Compound	Space group	Case	Theory	Remark	Result
Ga2Se3S2	Cm	-	rev-vdW-DF2	doubtful: it includes the strain energy of another functional's geometry	energy of mixing from Ga2Se5 and Ga2S5 in the I4/m structure -23.56 meV/atom
Nb2Mo3	C2/m	(100)-oriented surface, 6.5 Å thin film	GGA-PBEsol	doubtful	density of states within about 0.2 eV of the Fermi level 1.079 states/eV per atom
ZnTiF6	Fm-3m	neutral Zn vacancy, 32-atom cell, from the pure elements	r²SCAN	doubtful: a reported test of magnetic order or of stability may not show what is said of it	formation energy 11.00 eV
RuRh4Al5	P4/mmm	substitutional Ag impurity at the Ru site, substituted fraction x = 1/4	HSE	-	density of states within about 0.4 eV of the Fermi level 0.161 states/eV per atom
YTlGeBr6	P312	(11-20)-oriented surface, 10.8 Å thin film	DFT-LDA	-	ionization potential 6.75 eV
ordered FeSi0.875Ge0.125	R3	-	MACE-MPA-0 (machine-learned potential)	-	shear modulus (Hill average) 122.6 GPa; Young's modulus (Hill average) 299.1 GPa; highest zone-centre vibration of the computed cell 375.4 cm⁻¹; energy of mixing from FeSi and FeGe in the P213 structure 8.863 meV/atom; Poisson's ratio (Hill average) 0.220; longitudinal speed of sound in a polycrystal 7.103 km/s
TaNbC	P3m1	(11-20) surface, 7.8 Å film	MS2	-	work function 3.53 eV
Mg3ZnAl3	P6_3/m	substitutional Hg impurity at the Al site, substituted fraction x = 1/12	TM	doubtful	density of states within about 0.4 eV of the Fermi level 0.362 states/eV per atom